cubic HfRu3C in Pm-3m, neutral C vacancy (V_C), 40-atom cell / HSE06 / mean density of states in a window of roughly ±0.4 eV centred on EF: 0.253 states/eV per atom
SrAu4Sn in F-43m, neutral Sn-on-Au antisite, 24-atom cell, from the pure elements / r²SCAN (remark: doubtful) / defect formation energy: 0.39 eV
orthorhombic Y4BiTe2S in Imma / SevenNet-0 (machine-learned potential) (remark: doubtful: the cell and its end members may not have kept one structure) / ΔH_mix relative to Y4BiTe3 (Cmmm) and Y4BiS3 (Cmmm): 74.10 meV atom⁻¹
NbMo2N3 in P6322 / HSE06 / theoretical band-gap energy: 0.00 eV
tetragonal LaCo2B2 in I4/mmm, neutral Co vacancy (V_Co), 25-atom cell / PBEsol / mean density of states in a window of roughly ±0.4 eV centred on EF: 0.517 states/eV per atom
orthorhombic MgSc2SnSi in Pmc21 / SCAN+rVV10 / reflectivity at 589 nm: 51.98 % / refractive index at a wavelength of 589 nm: 3.165 / absorption index k at 589 nm: 3.002 / refractive index at a wavelength of 193 nm: 1.256 / absorption index k at 193 nm: 2.478
cubic BaPtGa in P213 / AM05 (remark: doubtful: it includes the strain energy of another functional's geometry) / enthalpy of formation: -0.77 eV per atom
Cd4HgSeTe4 in Cm, V substituting for Cd (site 4 of 4), 1 in 12 / MACE-MPA-0 (machine-learned potential) / ΔE_sub: 1.47 eV
MAX-phase Ta2GaC, Y dopant on a Ta site (Y_Ta), 1 in 16 / optPBE-vdW / mean density of states in a window of roughly ±0.4 eV centred on EF: 0.374 states/eV per atom
rhombohedral Ti5V2C3 in R-3m, O dopant on a C site (O_C) (site 1 of 2), 1 in 12 / BEEF-vdW (remark: doubtful: it includes the strain energy of another functional's geometry) / ΔE_sub: -3.99 eV
(100)-oriented monoclinic Pd8As2P surface in C2/m, 6.7 Å film / PET-MAD-S 1.6 (machine-learned potential) / E_surf: 1.14 J m-2
(010)-oriented monoclinic Ca5As4P4 surface in C2/m, 18.1 Å film / LDA (remark: doubtful: it includes the strain energy of another functional's geometry) / E_surf: 0.70 J m-2